At the r2SCAN meta-GGA level, ZrSnS2 (space group R-3m) shows a number of electrons in occupied 4d states per Zr atom of 2.9, a number of electrons in occupied 5s states per Sn atom of 1.8, a tin 5s band centre (filled states only, Fermi level at zero) of -6.50 eV, a number of electrons in occupied 5p states per Sn atom of 2.0, a tin 5p band centre (filled states only, Fermi level at zero) of -2.96 eV and a number of electrons in occupied 3p states per S atom of 4.6.

According to HSE06 hybrid DFT, Ca8PtN4 (space group F-43m) has a theoretical bandgap energy of 0.77 eV.

According to r2SCAN meta-GGA, Zr2MnFe3 (space group R-3m) has a zz component of the Zr electric-field-gradient tensor in its principal axis system of 0.65 ×10²¹ V/m², a zirconium electric field gradient (EFG) asymmetry parameter of 0.00, a magnitude of the Zr quadrupole coupling constant of 2.76 MHz, a highest ν_NQR(Zr) of 0.829 MHz, a zz component of the Mn electric-field-gradient tensor in its principal axis system of -5.16 ×10²¹ V/m² and a manganese electric field gradient (EFG) asymmetry parameter of 0.00.

At the r2SCAN meta-GGA level, Ti4Co3Rh (space group R-3m) shows a ρλ along the worst axis of 13.6 ×10⁻¹⁶ Ω m² and a transport spin polarization of 20 %.

At the r2SCAN shifted to the HSE06 gap level, TaNbIr2Ge2 (space group Pm) shows a refractive index for 589 nm light polarised at an angle of 5° to the a-axis of 4.88, a real part of the refractive index for E ∥ b at 589 nm of 4.89 and a refractive index approximately perpendicular to (001) at a wavelength of 589 nm of 4.91.

According to r2SCAN meta-GGA, Ti2Nb3Al3 (space group Pmmm) has an average atomic basin volume of titanium from Bader analysis of 11.8 Å3, an average atomic basin volume of niobium from Bader analysis of 19.6 Å3 and an average atomic basin volume of aluminum from Bader analysis of 17.2 Å3.

At the r2SCAN meta-GGA level, RbNbWO6 (space group Imma) shows an energy above the hull (EAH) of 13 meV per atom, a cohesive energy (E_coh) of 6.18 eV per atom, a ρ_calc of 5.46 g/cm3 and an energy of formation including the spin-orbit interaction of -2.598 eV per atom.

At the r2SCAN+rVV10 level, RbAg7Br12 (space group Im-3) shows a number of electrons in occupied 4p states per Rb atom of 6.0, a rubidium 4p band centre (filled states only, Fermi level at zero) of -10.05 eV, a number of electrons in occupied 4d states per Ag atom of 9.7, a silver 4d band centre (filled states only, Fermi level at zero) of -3.31 eV, a number of electrons in occupied 4p states per Br atom of 5.5 and a bromine 4p band centre (filled states only, Fermi level at zero) of -2.62 eV.

At the r2SCAN meta-GGA level, Mg2Zn3 (space group Fdd2) shows a volume-normalized absorption cross section of a small nanosphere in water (400–700 nm) of 6.8 μm²/μm³ and a volume-normalized absorption cross section of a small nanosphere in water (700–1350 nm) of 1.4 μm²/μm³.

According to HSE06 hybrid DFT, Cu2ZrSn2S5 (space group C2/m) has a theoretical Eg^dir of 1.19 eV, a theoretical band gap including spin-orbit coupling of 0.70 eV and a theoretical Eg^dir (with SOC) of 1.18 eV.

At the r2SCAN meta-GGA level, La2MnPt4Ga3 (space group P-4m2) shows a net magnetization of 0.00 μ_B/atom.

At the r2SCAN meta-GGA level, La2Mn12P7 (space group P-6) shows an average atomic basin volume of lanthanum from Bader analysis of 19.6 Å3, an average atomic basin volume of manganese from Bader analysis of 11.9 Å3 and an average atomic basin volume of phosphorus from Bader analysis of 19.2 Å3.